Simulation summary

Formula & Space group & Method & Lightness (L*) & a* & CIELAB b* (+ yellow, − blue) & CIELAB chroma C* \\
\hline
AuAg$_3$Zr$_4$ & P4mm, tetragonal & r²SCAN & 80 & 1 & -6 & 6 \\
Ti3NiIr2Al3 & P-62m & r²SCAN & 78 & 4 & -1 & 4 \\
Pd$_8$YCa$_3$ & R3m, rhombohedral & r²SCAN & 79 & 1 & 4 & 4 \\
Zn$_3$Dy & Pnma, orthorhombic & r²SCAN & 79 & 1 & 0.00 & 1 \\
MnPdCuGa & F-43m & r²SCAN & 77 & 8 & 22 & 24 \\
Pt2CuZn5 & I4/mmm & r²SCAN & 91 & -5 & 24 & 24 \\
Pa$_3$N$_4$Se & P4/mmm, tetragonal & r²SCAN & 65 & 0.00 & -7 & 7 \\
Cd$_2$RhSr & Cmcm, orthorhombic & r²SCAN & 82 & 2 & 1 & 2 \\
LaNiAu & P21/c & r²SCAN & 79 & 0.00 & 2 & 2 \\
NiTmGe$_3$ & Cmmm, orthorhombic & r²SCAN & 79 & 0.00 & 3 & 3 \\
Ti5TaRu4 & P4/mmm & r²SCAN & 81 & 0.00 & -1 & 1 \\
Sr4InGa3 & Pmm2 & r²SCAN & 72 & -1 & 0.00 & 1 \\
Cu$_2$V$_3$ & I4/mmm, tetragonal & r²SCAN & 80 & 1 & 0.00 & 1 \\
Sc6MgSb2 & P-62m & r²SCAN & 70 & 3 & 2 & 4 \\
ZnMn$_2$CrN & P4/mmm, tetragonal & r²SCAN & 75 & 0.00 & 4 & 4 \\
GaZnAg$_5$ & P4/mmm, tetragonal & r²SCAN & 95 & -3 & 8 & 8 \\